Computed values

Holes in cubic Pb2ScTaO6 (Fm-3m) was studied in HSE06 + spin-orbit coupling, where its Seebeck coefficient at 300 K (doping 1e+18 per cm³) equals 504 μV/K, its Seebeck coefficient at 300 K (doping 1e+19 per cm³) equals 308 μV/K, its Seebeck coefficient at 300 K (doping 1e+20 per cm³) equals 132 μV/K and its Seebeck coefficient at 300 K (doping 1e+21 per cm³) equals 40 μV/K.

Within r2SCAN with HSE06 band edges, a Cl-on-O substitution in BiTa7O19 (P-6c2, No. 188) (Wyckoff 12l, (x, y, z) = (0.1, 0.38, 0.06), allowed chemical potentials minimizing the defect's ΔHf) (remark: further charges may be stable) is found to have a formation energy with Fermi level in mid gap of 0.22 eV.

ZrMn4Si2 (P42/mnm, No. 136) was studied in r²SCAN, where its Curie Weiss temperature equals -1420 K.

Fe2Pd6Zn (Fmmm, No. 69) was studied in r2SCAN + spin-orbit coupling, where its magnetic anisotropy constant equals 0.47 MJ/m³ and its magnetic anisotropy energy equals 0.19 meV per magnetic atom.

6H SiC(0001)B covered by LaMg2(111) [Fd-3m] was studied in r2SCAN+rVV10 with HSE06 band edges (remark: this method failed a lab check: a barrier's change between two metals on one substrate), where its electron barrier equals 2.04 eV and its hole barrier equals 0.88 eV.

The 197Au Mössbauer spectrum of Sr2Ag3AuSn4 (P-4m2) was studied in r²SCAN, where its quadrupole splitting (Au) equals -0.30 mm/s, its field gradient Vzz (Au) equals -2.83 ×10²¹ V/m² and its field gradient's asymmetry (Au) equals 0.00.

Within r2SCAN + spin-orbit coupling, GdYV2O8 (I-4m2, No. 119) is found to have an orbital moments (spins along c, Gd) of 0.014 μB and an orbital moments (spins along a, Gd) of 0.014 μB.

Within r²SCAN, NdCo2Ge2 (I4/mmm, No. 139) (remark: With all its spins parallel, the crystal lies 32 meV per spin above this order in r2SCAN, which is far less than in the model. So its spins don't follow the model, and none of these values can be relied on) is found to have a Neel temperature without 4f moments of 150 K, a mean field temperature without 4f moments of 224 K, a magnon bandwidth of 210 meV and a fastest magnon speed of 85 km/s.

Positive charge carriers (holes) in indium trichloride (C2/m, No. 12) was studied in HSE06 + spin-orbit coupling, where its Seebeck coefficient at 900 K (doping 1e+18 per cm³) equals 879 μV/K, its Seebeck coefficient at 900 K (doping 1e+19 per cm³) equals 681 μV/K, its Seebeck coefficient at 900 K (doping 1e+20 per cm³) equals 482 μV/K and its Seebeck coefficient at 900 K (doping 1e+21 per cm³) equals 285 μV/K.

Within r2SCAN + spin-orbit coupling, La4MnOS6 (P63mc, No. 186) is found to have a magnetic anisotropy constant of -0.014 MJ/m³ and a magnetic anisotropy energy of -0.024 meV per magnetic atom.

Within r2SCAN+rVV10, RbHgCdBr5 (C2/c, No. 15) is found to have a field gradient Vzz (Hg) of -8.97 ×10²¹ V/m² and a field gradient's asymmetry (Hg) of 0.56.

Ca2FePt2 (Immm) was studied in r²SCAN, where its field gradient Vzz (Pt) equals -31.6 ×10²¹ V/m² and its field gradient's asymmetry (Pt) equals 0.71.

Within r2SCAN+rVV10, RbHgRuBr6 (P312, No. 149) is found to have a mean Bader charge (Rb) of 0.86 e, a mean Bader charge (Hg) of 0.75 e, a mean Bader charge (Ru) of 0.98 e and a mean Bader charge (Br) of -0.43 e.

The 197Au Mössbauer spectrum of SrAuIn5 (P4/mmm) was studied in r²SCAN, where its quadrupole splitting (Au) equals 0.18 mm/s, its field gradient Vzz (Au) equals 1.70 ×10²¹ V/m² and its field gradient's asymmetry (Au) equals 0.00.

Co6Pt12Cu (R-3, No. 148) was studied in r²SCAN, where its field gradient's asymmetry (Co) equals 0.37.

Within r²SCAN, Zr3PdPt2In2Al (Amm2) is found to have a field gradient Vzz (Pt) of 23.5 ×10²¹ V/m² and a field gradient's asymmetry (Pt) of 0.46.

Within r2SCAN + spin-orbit coupling, Ti3TaFe2 (P4/mmm, No. 123) is found to have an orbital moments (spins along c, Ta) of -0.008 μB, an orbital moments (spins along c, Fe) of 0.020 μB and an orbital moments (spins along a, Fe) of 0.024 μB.

Within r²SCAN, SrPt5Si2 (Immm, No. 71) is found to have a lowest plasmon of 15.65 eV and a width of hyperbolic range of 0.00 eV.

Within r²SCAN, Be5Te3Se2 (I-4m2, No. 119) (remark: signs depend on the cell's orientation) is found to have an electrons' part of the Pockels coefficient (r51) of 0.55 pm/V and an electrons' part of the Pockels coefficient (r13) of 0.54 pm/V.

Within r2SCAN+U, K3Co2F7 (C2, No. 5) (at 300 kelvin) is found to have a four phonon percent of heat carrying phonons scattering of 20 and a tunnelling percent of conductivity of 24.

a-Si0.64Ca0.29La0.07O1.68 was studied in r2SCAN+U with HSE06's shift (remark: a learned potential made the glass), where its calculated Tauc gap equals 6.431 eV and its refractive index at 633 nm equals 1.619.

Within r²SCAN, BaSr3Ga (C2/m, No. 12) is found to have a quadrupole coupling size (Ga) of 26.8 MHz and a highest NQR line (Ga) of 13.7 MHz.

Within r²SCAN, Ca2NbO4 (Pbam, No. 55) is found to have an electron effective mass of 5.60 m_e.

Within r²SCAN, MgTaPt6 (P4/mmm, No. 123) is found to have a quadrupole coupling size (Ta) of 173 MHz and a highest NQR line (Ta) of 37.0 MHz.